Computed values

[PW91] Pt₃In₅Al intermetallic [P3m1]: density of states within about 0.2 eV of the Fermi level = 0.373 states/eV per atom
[SevenNet-0 (machine-learned potential)] Ca₂Sr₂As₂O [Imm2] (remark: without LO-TO splitting): top optical phonon = 343 cm⁻¹